Calculations on CoNi<sub>6</sub>Pd in P4/mmm with PBE (remark: doubtful: it includes the strain energy of another functional's geometry) yield a ΔH<sub>f</sub> of 0.0 eV per atom.
When MgCO3 (R-3c) is measured, the formation enthalpy is -1095.8 kJ/mol (298 K). Calculations on magnesite (MgCO3) in R-3c with PBEsol yield a ΔH<sub>f</sub> of -2.1 eV per atom.
With SCAN, we obtain for O<sub>5</sub>Pb<sub>2</sub>Rh<sub>2</sub> in P4/mmm (remark: doubtful: it includes the strain energy of another functional's geometry) a ΔH<sub>f</sub> of -0.8 eV per atom.
With PBE, we obtain for AlBiO<sub>6</sub>Sc<sub>2</sub> in R3 a ΔH<sub>f</sub> of -2.7 eV per atom.
With PBEsol, we obtain for CrN<sub>3</sub>TiZr in P3m1 (remark: not the ground state) a ΔH<sub>f</sub> of -1.4 eV per atom.
Calculations on BrClTl<sub>2</sub> in P4/mmm with WC yield a ΔH<sub>f</sub> of -1.1 eV per atom.
Calculations on Ge<sub>9</sub>Si<sub>7</sub> in Cm with r2SCAN yield a ΔH<sub>f</sub> of 0.0 eV per atom.
With PBE+D3(BJ), we obtain for TaSnSe4 in P-3m1 a ΔH<sub>f</sub> of -0.5 eV per atom.
Calculations on Ge<sub>2</sub>NiPr<sub>3</sub> in Pnma with PBE yield a ΔH<sub>f</sub> of -0.7 eV per atom.
Calculations on Ag<sub>2</sub>C<sub>2</sub>FeO<sub>6</sub> in R-3 with PBE+U yield a ΔH<sub>f</sub> of -1.4 eV per atom.
With PBEsol, we obtain for Ga<sub>2</sub>LaO<sub>6</sub>Y in P4/mmm a ΔH<sub>f</sub> of -2.6 eV per atom.
With PBE+D3(BJ), we obtain for FPZn<sub>2</sub> in P-6m2 a ΔH<sub>f</sub> of -0.8 eV per atom.